Simulation summary

PET-OMat-S (machine-learned potential) run on Ti4RhPd (P4/mmm), -3% biaxial strain in the (001) plane, other dimensions held finished: strain energy E_s = 31.69 meV atom⁻¹, mean in-plane stress (negative in compression) = -11.49 GPa